PBEsol on HSE06 geometries predicts that a Ru atom occupying a Ga lattice site in alpha-GaN (-1 charge state, spin-2, near-Cs symmetry) (remark: the ground state is unsure) has a net spin on all the Ga atoms of 0.27 electrons, a net spin on all the N atoms of 0.96 electrons and a net spin on all the Ru atoms of 2.77 electrons.
PBEsol on HSE06 geometries gives Hf on Ga's site next to a vacancy of Ga in beta-Ga2O3 (C2/m) (charge 0, spin 1, on the Ga site with 4 O at a mean 1.84 Å and the Ga site with 4 O at a mean 1.84 Å, about C2h symmetry) a net spin on all the Ga atoms of -0.03 electrons, a net spin on all the Hf atoms of 0.00 electrons and a net spin on all the O atoms of 2.03 electrons.
HSE06 gives a pair made of a Te atom occupying a P lattice site and a vacant Ga site in 3C-GaP (-1 charge state, S = 1/2, symmetry close to Cs) a net spin on all the Ga atoms of 0.07 electrons, a net spin on all the P atoms of 0.91 electrons and a net spin on all the Te atoms of 0.02 electrons.
DD-PBE0 on HSE06 geometries predicts that W on Ga's site in InGaZnO4 (P2/m) (Ga and Zn ordered in rows, charge +2, spin 1/2, about Cs symmetry) (remark: sensitive to the k-mesh) has a net spin on all the Ga atoms of 0.02 electrons, a net spin on all the In atoms of 0.01 electrons, a net spin on all the O atoms of 0.25 electrons, a net spin on all the W atoms of 0.72 electrons and a net spin on all the Zn atoms of 0.00 electrons.